Computed values

Calculations on the (10-11) surface of Fe4Ni (space group R-3m) (8.4 Å film) with r2SCAN+rVV10 yield a work function of 4.37 eV.

Calculations on the (10-10) surface of Zr2NiZn3 (space group P63/mmc) (8.8 Å film) with PBEsol yield a work function of 3.76 eV.

With HISS, we obtain for the (110) facet of V₃Rh₂ (space group I4/mmm, no. 139) (8.3 Å film) a work function of 4.74 eV.

Calculations on the (001) facet of CeRuSn (space group C2/m, no. 12) (4.8 Å film) with PBEsol yield a work function of 3.78 eV.

Calculations on the (100) facet of Ti₄Mo (space group I4/m, no. 87) (7.2 Å film) with HISS yield a work function of 3.73 eV.

Calculations on the (010) facet of Y₂PdGa₂ (space group C2/m, no. 12) (8.6 Å film) with PBEsol yield a work function of 3.66 eV.

Calculations on the (001) facet of Co₅Ni₂ (space group C2/m, no. 12) (10.8 Å film) with r2SCAN+rVV10 yield a work function of 4.32 eV.

With r2SCAN+SOC, we obtain for the (11-20) facet of Ba₄Zn₂In (space group R-3m, no. 166) (8.6 Å film) a work function of 2.48 eV.

With r2SCAN, we obtain for the (010) facet of Ba₂SrSn₂Sb₄ (space group C2/m, no. 12) (8.0 Å film) a work function of 3.39 eV.

With r2SCAN, we obtain for the (110) facet of Au₅Ag₄Zn₄ (space group I4/m, no. 87) (7.1 Å film) a work function of 3.99 eV.

With r2SCAN, we obtain for the (10-10) facet of AuCu₂Sn₃ (space group P-3m1, no. 164) (10.9 Å film) a work function of 4.46 eV.

With HISS, we obtain for a (10-10) thin film of HfNbCSn (about 8 Å thick, with Ge for the outermost Sn) a work function of 3.90 eV.

With rev-vdW-DF2, we obtain for the (001) facet of Nb₂WMo₈ (space group C2/m, no. 12) (6.8 Å film) a work function of 3.44 eV.

Calculations on the (110) facet of Pt₂AuZn₃ (space group P4/mmm, no. 123) (6.0 Å film) with PBEsol yield a work function of 4.85 eV.

Calculations on the (101) facet of WCo₃Al₂ (space group P4/mmm, no. 123) (5.3 Å film) with optB88-vdW yield a work function of 4.02 eV.

Calculations on the (101) facet of Nb₂Cu (space group I4/mcm, no. 140) (13.3 Å film) with r2SCAN yield a work function of 4.13 eV.

Calculations on a sheet of SbNbSe4 (space group C2/m) (2 layers) with LDA yield a work function of 5.54 eV.

With PBEsol, we obtain for a (110) film of KNa2P (about 8 Å thick (on the ordered crystal's own axes), with In for the outermost Na) a work function of 2.30 eV.

With PBEsol, we obtain for the (110) facet of Y₃Au₂Ga (space group P4/mmm, no. 123) (5.0 Å film) a work function of 3.39 eV.

Calculations on the (010) surface of CuSbSe (space group Pnma) (8.2 Å film) with r2SCAN+D3(BJ) yield a work function of 4.95 eV.

With LDA, we obtain for the (111) facet of Sc₂Ir₆B (space group Fm-3m, no. 225) (4.6 Å film) a work function of 4.77 eV.

Calculations on the (11-20) facet of V₄GaGeC₂ (space group P-6m2, no. 187) (7.3 Å film) with r2SCAN yield a work function of 3.99 eV.

Calculations on the (11-20) surface of PdNiF2 (space group R-3m) (8.6 Å film) with r2SCAN yield a work function of 4.07 eV.

With vdW-DF2, we obtain for the (101) surface of Sc5Ru4In (space group P4/mmm) (9.4 Å film) a work function of 3.32 eV.